Simulation summary

When the Al–H complex (Al_Hf–Hᵢ) in monoclinic hafnium dioxide (defect charge of 0) is calculated with r²SCAN, the net atomic charge from Bader analysis for one O atom 1.3 Å from the center of the defect is -1.40 e, the net atomic charge from Bader analysis for one O atom 1.6 Å from the center of the defect is -1.40 e, the average net Bader charge of 2 oxygen atoms at a distance of 2.3 Å from the defect centre is -1.40 e, the net atomic charge from Bader analysis for one O atom 2.7 Å from the center of the defect is -1.44 e, the net atomic charge from Bader analysis for one O atom 2.8 Å from the center of the defect is -1.30 e and the net atomic charge from Bader analysis for one O atom 2.9 Å from the center of the defect is -1.43 e.
When the F–Mg complex (FO–MgSi) in low quartz (silicon dioxide) (defect charge of -1) is calculated with r²SCAN, the net atomic charge from Bader analysis for one O atom 4.6 Å from the center of the defect is -1.62 e.